Calculated properties

According to r2SCAN+rVV10, HfRh5 (space group No. 65) (remark: doubtful: it includes the strain energy of another functional's geometry) has a formation energy of -0.49 eV per atom.
According to MACE-MPA-0 (machine-learned potential), TiO (space group No. 225) has a formation energy of -2.51 eV per atom. In experiments on it, the formation enthalpy is -519.7 kJ/mol (cubic, 298 K).
At the mBEEF level, Ba2Rh2Zn (space group R-3m) (remark: doubtful: it includes the strain energy of another functional's geometry) shows a formation energy of -0.37 eV per atom.
According to HSE06+D3(BJ), HfZrMoSe6 (space group No. 146) (remark: doubtful: it includes the strain energy of another functional's geometry) has a formation energy of -1.12 eV per atom.
According to DFT-r2SCAN, Mg2HfGeO6 (space group No. 146) (R3 atomic arrangement with 23% mixed pairs) has a formation energy of -2.86 eV per atom.
At the MS-B86bl level, Fe2InSi (space group No. 123) shows a formation energy of 0.02 eV per atom.
According to DFT-r2SCAN, Co3Cu2 (space group No. 166) has a formation energy of 0.04 eV per atom.
According to DFT-PBEsol, AlB4N5 (space group No. 82) has a formation energy of -1.24 eV per atom.
According to DFT-PBEsol, TiAlS3 (space group Pnma) has a formation energy of -1.12 eV per atom.
At the SevenNet-l3i5 (machine-learned potential) level, FePt3Ni2 (space group No. 1) (P1 ordered phase) shows a formation energy of -0.06 eV per atom.
At the WC level, ordered Hg0.2Cd0.8Se (space group No. 82) (remark: doubtful: it includes the strain energy of another functional's geometry) shows a formation energy of -0.49 eV per atom.
According to DFT-HSE06, Y2Cu2Te (space group P-6m2) has a formation energy of -0.78 eV per atom.